Computed values

An In atom (bonded to 6 O; 2.30 Å from the defect) at an O vacancy holding one H (charge +1; as H on metal; the missing O was bonded to 3 In and 1 Zn; nearest metals In at 2.0 Å, In at 2.3 Å, In at 2.5 Å, Zn at 2.6 Å and Zn at 2.6 Å) in amorphous In-Zn oxide (In:Zn = 1:1) was studied in r2SCAN (remark: such values missed their lab check, which had only other elements; a learned potential made the glass; the sign means little, as η is near 1), where its quadrupole coupling C_Q of ¹¹⁵In equals 152 MHz and its field-gradient asymmetry η equals 0.97.
Within r2SCAN ΔSCF on r2SCAN+rVV10 geometries, an N atom (bonded to 3 Si, and to Mo of the surface) of intact adsorbed trisilylamine on pristine molybdenum (110) substrate (adsorbate coverage of 0.89 per nm²) (remark: its lab check passed, but had no case like this; partly dissociated, with a bond stretched by over 18%; at best metastable, as a reacted form is lower) is found to have a core-level N 1s binding energy (from the Fermi level, calibrated to one measured line) of 397.37 eV.
A Cl atom (bonded to As, and to Cu of the surface) of intact adsorbed AsCl3 on bare Cu(111) (coverage 1.14 per nm²) was studied in RPBE ΔSCF on r2SCAN+rVV10 geometries (remark: not checked against measurements; at best metastable, as a reacted form is lower), where its core-level Cl 2p3/2 binding-energy shift (relative to Cl bonded to As in gaseous AsCl3, after adding the adsorbate-free surface's work function) equals -2.94 eV.
Within transition-state theory on RPBE//r2SCAN+rVV10, the reaction Si2H6(g) → Si2H5* + H* (dissociative adsorption; Si2H5 goes to the Ge atom and H to the Si atom) at the two atoms of one dimer (bare Si and bare Ge) on clean Si0.75Ge0.25(001)-2×1, strained to the lattice of Si (−1.0%) (2.36 nm² cell) (remark: r2SCAN+rVV10 missed its lab check on barriers; one random arrangement of the alloy) is found to have a log10 of the rate of crossing the barrier in s⁻¹ (from the gas at 1 Torr, per free site, 400 °C) of -2.8, a log10 of the rate of crossing the barrier in s⁻¹ (from the gas at 1 Torr, per free site, 600 °C) of -1.9, a log10 of the rate of crossing the barrier in s⁻¹ (from the gas at 1 Torr, per free site, 800 °C) of -1.3 and a log10 of the rate of crossing the barrier in s⁻¹ (from the gas at 1 Torr, per free site, 1000 °C) of -0.8.
A vacancy of Ga next to a vacancy of N in wurtzite GaN in P63mc (charge +2, spin 1, about Cs symmetry, nucleus: N with 4 Ga at 1.94 to 1.95 Å, 3.0 Å from the atom with the most spin, mean of 2 alike) was studied in DD-PBE0 on HSE06 geometries, where its isotropic ¹⁴N hyperfine coupling a equals 1.77 MHz, its axial ¹⁴N hyperfine coupling b (A∥ = a + 2b) equals 1.08 MHz, its quadrupole coupling eQVzz/h of ¹⁴N equals -0.08 MHz and its net spin on the atom (in its Voronoi cell) equals 0.037 electrons.
Within r2SCAN-D4/SMD//B3LYP-D4, the cleavage of the Al–O bond by H2O2 (O–O bond retained) in water for the AlF2(H2O)-OAl(OH)2(H2O) cluster model of Al2O3 (3 extra explicit H2O, [etchant] = 1 M, incoming ligand coordinates to the metal first) (remark: this method missed its lab check; includes the metal's uptake of water; the metal may hold too few waters; forms with a further bridge, which can be much lower, were left out) is found to have a Gibbs energy of the product complex relative to the separated reactants (25 °C) of -4.2 kJ/mol.
Within r2SCAN with semicore states, a Ga atom (bonded to 4 O at 1.84 to 1.91 Å) in amorphous gallium zinc oxide with an atomic Ga:Zn ratio of 5:1 (non-defective cell, melt-quench realization 2) (remark: such values missed their lab check; a learned potential made the glass) is found to have a quadrupole coupling C_Q of ⁷¹Ga of 37.8 MHz.
Within detailed balance with unit sticking on rev-vdW-DF2, H2O on the mixed aluminum/cobalt-terminated CoAl (110) surface (remark: this method missed its lab check on binding energies) is found to have a log10 of the desorption rate constant in s⁻¹ (200 °C) of 10.8, a log10 of the desorption rate constant in s⁻¹ (300 °C) of 11.4 and a log10 of the desorption rate constant in s⁻¹ (400 °C) of 11.9.
the gas-phase reaction As(OSiMe3)3 → As(OSiMe3)2 + OSiMe3 was studied in r2SCAN-D4//PBE0-D3(BJ) (remark: not checked against measurements), where its bond dissociation enthalpy at 298 K equals 379.1 kJ/mol.
α-PbO2-type TiO2 with 2 Al for Ti and 1 O vacancy in 12 formula units (lowest arrangement found, stress-free, space group P1) was studied in r2SCAN+rVV10 (remark: not checked against measurements; the α-PbO2-type cell's phonons weren't tested), where its mean bond length of Al equals 1.906 Å, its effective coordination number of Al equals 5.9, its mean bond length of Ti equals 1.922 Å and its effective coordination number of Ti equals 5.2.
Within r2SCAN, a H interstitial paired with the O self-interstitial in monoclinic ZrO2 (charge -1, C1 symmetry, local vibrational mode: the 3rd highest of 3, a bend or wag of H across its bond to O) (remark: may lie within the host's longitudinal optical band) is found to have a harmonic wavenumber of 838 cm-1 and a harmonic wavenumber (¹⁸O in place of ¹⁶O at the defect's O) of 833 cm-1.
polar orthorhombic (Pca21) Hf0.5Zr0.5O2 with W on 6.25% of the cation sites and compensating vacancies on 3.12% of the cation sites (stress-free, one quasi-random Zr15Hf14W2O64 cell, uniform polarization reversal through the tetragonal structure) was studied in LDA (remark: the same calculation in r2SCAN+rVV10 missed its lab check; the tetragonal structure is distorted; real films switch at far lower fields), where its intrinsic coercive field from the path's steepest slope (forward) equals 14.6 MV/cm and its intrinsic coercive field from the path's steepest slope (backward) equals 11.8 MV/cm.
Within r2SCAN, a Ga atom (bonded to 4 O; 3.51 Å from the defect) at interstitial H (charge -1; as a hydroxyl; nearest metals Ga at 2.5 Å, Ga at 2.6 Å, Zn at 2.6 Å, In at 2.7 Å and Ga at 2.8 Å) in amorphous InGaZnO4 (cooled at 270 K/ps) (remark: such values missed their lab check; a learned potential made the glass; it may ionize in a larger cell; metals trap two of the electrons, and in HSE06 such forms are almost never as stable as charge +1; includes a lasting rearrangement of the glass; the sign means little, as η is near 1) is found to have a quadrupole coupling C_Q of ⁷¹Ga of 18.3 MHz and a field-gradient asymmetry η of 0.99.
CH3CH2CHCH_ad → CH3CHCHCH_ad + H_ad on PtSi (011) (Si-terminated, axes b < a < c) was studied in rev-vdW-DF2, where its C-H distance in the transition state (breaking bond) equals 1.68 Å, its magnitude of the transition state's imaginary frequency (rigid slab) equals 734 cm-1, its net Bader charge on the adsorbate in the transition state equals -1.01 e and its zero-point correction to the forward barrier equals -0.16 eV.
Within scalar-relativistic ωB97M-V, a two-atom system of uncharged Rh and Xe in free space (lowest-energy state found, zero impact parameter, as a function of c.m. collision energy) (remark: not checked against measurements) is found to have a distance of closest approach (at 1000 eV) of 0.721 Å and a distance of closest approach (at 3000 eV) of 0.520 Å.
Within PBEsol on r2SCAN geometries, an extra Al atom in hydrogenated amorphous silicon carbonitride (SiCN:H) with 21% H (charge +1, Fermi level at mid-gap, mean over cells' lowest sites) (remark: not checked against measurements; the glass is a bond-switching model; the guest binds to a flaw of the glass in some cells; the glass settled further in some cells) is found to have a solution energy (against bulk Al) of -1.50 eV and a solution energy (against a free Al atom) of -5.31 eV.
Within r2SCAN ΔSCF, a substitutional F impurity at the O site paired with a substitutional F impurity at the O site in low quartz (SiO2) (charge 0, atom: F with 1 Si at 1.58 Å, part of the defect) (remark: such values missed their lab check, which had only other elements) is found to have a core-level F 1s binding-energy shift (relative to F on O's site at charge +1) of -3.82 eV, an initial-state part of the F 1s shift (relative to F on O's site at charge +1) of -4.04 eV and a final-state (screening) part of the F 1s shift (relative to F on O's site at charge +1) of 0.22 eV.
The reaction Si-N + CH3OH → Si-OCH3 + H-N of one molecule with one Si-N bond in Si44N62H26 supercell representing amorphous SiN:H with 20 at% H (single typical site: bond length 1.76 Å, Si under attack with 4 N neighbors, departing N with 3 Si neighbors and angles to the bond of 120° and 122°) was studied in r2SCAN+rVV10 (remark: barely checked against measurements; the glass is a bond-switching model; probably about 0.2 eV too low, to judge by coupled cluster on molecules; the highest of 2 saddles; the attacked bond doesn't fully break; includes a lasting rearrangement of the glass; a higher saddle may lie on the way), where its transition-state energy (relative to the free gas and the empty glass) equals 3.23 eV.
Within HSE06 on r2SCAN+rVV10 geometries, a free-standing (101) film of 3 cation layers cut from non-polar orthorhombic (Pbcn) HfO2 (indexed on a 4.9 × 5.7 × 5.2 Å cell, bare) (remark: not checked against measurements; the film left that phase as it relaxed, and what it became depends on the search) is found to have an excess energy per surface area (mean of both faces, relative to the crystal) of 1.257 J/m², an energy relative to the bulk monoclinic (P21/c) phase of 1132.4 meV per cation and a magnitude of the difference between its faces' vacuum levels of 0.02 eV.
MoF6 adsorbed on a full inhibitor layer of 3-hexyne (bound by hexyne → C6H9* + ½ H2; 2.8 per nm²) on clean (100) surface of TiN (1.78 nm² slab cell, gas phase at 10 Pa) was studied in transition-state theory on rev-vdW-DF2//r2SCAN+rVV10 (remark: not checked against measurements; its electronic state is in doubt; with estimated vibrations), where its log10 of the equilibrium fractional coverage by the intact molecule, ignoring reactions (400 °C) equals 0.0.
an O₂Si≡Si• centre near the SiO2/Si(001) interface, model 2 (0.9 Å into the amorphous SiO2 from interface 1, total charge 0, reaction: Si-H + H2O → Si-OH + H2) was studied in r2SCAN+rVV10 (remark: one path at one site in one model; not checked against measurements), where its energy of the initial state relative to the neutral passivated site alone and H2O in the gas equals -0.44 eV and its energy of the transition state relative to the neutral passivated site alone and H2O in the gas equals 1.01 eV.
MoN(CO)3* → MoN(CO)2* + CO* on the Mo/N-terminated β-Mo2N(001) surface was studied in harmonic transition-state theory on r2SCAN+rVV10//rev-vdW-DF2 (remark: the same calculation in rev-vdW-DF2 missed its lab check on barriers; no saddle, and the path may rise further), where its log10 of the forward rate constant in s⁻¹ (200 °C) equals 7.8, its log10 of the forward rate constant in s⁻¹ (300 °C) equals 8.7, its log10 of the forward rate constant in s⁻¹ (400 °C) equals 9.3 and its log10 of the backward rate constant in s⁻¹ (300 °C, per site at unit coverages) equals 4.4.
Within PBEsol on r2SCAN geometries, an added gallium atom in sp²-hybridized amorphous BN (+3 charge state, Fermi level at the middle of the gap, averaged over supercells using the most stable site in each) (remark: not checked against measurements; the glass is a bond-switching model; the glass settled further in some cells; charge or spin leaves the guest in some cells; an electronic state is unsure; this method may prefer other sites) is found to have a solution energy (against bulk Ga) of 3.47 eV and a solution energy (against a free Ga atom) of 0.41 eV.
the formation of Al(N(CH3)2)2* and (Cp)* from Al(N(CH3)2)2(Cp)* on RhAl(110) terminated by both Al and Rh atoms was studied in optB88-vdW//rev-vdW-DF2 (remark: this method puts whole depositions too far uphill), where its reaction energy (each species adsorbed separately) equals -0.69 eV.
wurtzite AlN containing 2.08 at.% boron relative to total cations (zero stress, single Al47BN48 SQS, homogeneous polarization switching via the nonpolar h-BN-like phase) was studied in r2SCAN+rVV10, where its volume per cation site (at the transition state) equals 19.37 Å³, its c/a ratio (at the transition state) equals 1.297 and its calculated band gap (at the transition state) equals 3.78 eV.
Within LC-ωPBE-D3(BJ)/SMD//B3LYP-D4, the oxidative attack of H2O2 on the Si–Si bond of SiF3–SiH3 (a cluster representing silicon) in water (extra explicit H2O: 3, etchant: 1 mol/L, reaction type: multistep oxidation) (remark: this method missed its lab check; the change with temperature is unreliable) is found to have a log10 of the Eyring rate per bond in s⁻¹ (80 °C, 1 mol/L of etchant) of -0.7.
Within r2SCAN, oxygen vacancy near the a-HfO2/a-Al2O3 interface (1.9 Å into the amorphous Al2O3 from interface 1, total charge +1, reaction: H in the O vacancy → the vacancy + H on a nearby anion) (remark: one path at one site in one model; not checked against measurements) is found to have a forward barrier of 3.41 eV, a reverse barrier of 0.95 eV and a reaction energy (final less initial state) of 2.46 eV.
the gas-phase oxidative addition Ru(C2H5)Cp(CO) + H2 → RuH2(C2H5)Cp(CO) was studied in transition-state theory with Eckart tunneling on ωB97M-V//ωB97X-D3(BJ) (remark: this method missed its lab check on rates; part of the path wasn't followed, so the barrier may be higher; a lower saddle may exist; one step's saddle wasn't found in DFT; may be far slower at low pressure), where its log10 of the rate constant in cm³ molecule⁻¹ s⁻¹ (100 °C, high-pressure limit) equals -18.7, its log10 of the rate constant in cm³ molecule⁻¹ s⁻¹ (200 °C, high-pressure limit) equals -16.8, its log10 of the rate constant in cm³ molecule⁻¹ s⁻¹ (300 °C, high-pressure limit) equals -15.6 and its log10 of the rate constant in cm³ molecule⁻¹ s⁻¹ (400 °C, high-pressure limit) equals -14.7.
Within ωB97X-D3(BJ), gaseous SnH3Et (name: ethyltrihydridotin) is found to have a zero-point energy of 2.337 eV.
The Al–vacancy pair in diamond cubic Si in Fd-3m, cubic (net spin moment: 2 μB for charge -1, 1 μB for charge -2) was studied in r2SCAN (remark: the spin is unsure; it has rearranged away from the named sites; such barriers missed their lab check, and real ones can be far lower), where its classical capture barrier from the configuration-coordinate curves (electron capture at charge -1) equals 0.03 eV and its Marcus capture barrier (electron capture at charge -1) equals 0.02 eV.
Within LDA, monoclinic (P21/c) HfO2 with Al on 12.5% of the cation sites and compensating vacancies on 3.12% of the O sites, with the dopants clustered on neighbouring sites (relaxed lattice, Hf28Al4O62 simulation cell) (remark: not checked against measurements) is found to have a shortest edge of the pseudocubic cell of 5.022 Å, a middle edge of the pseudocubic cell of 5.080 Å and a longest edge of the pseudocubic cell of 5.195 Å.
the reaction AlH(acac)* → Al(acac)* + H* on Rh(111) (acac: acetylacetonate) was studied in harmonic transition-state theory on RPBE//rev-vdW-DF2, where its log10 of the forward rate constant in s⁻¹ (200 °C) equals 12.9, its log10 of the forward rate constant in s⁻¹ (300 °C) equals 13.0, its log10 of the forward rate constant in s⁻¹ (400 °C) equals 13.0 and its log10 of the backward rate constant in s⁻¹ (300 °C, per site at unit coverages) equals 13.1.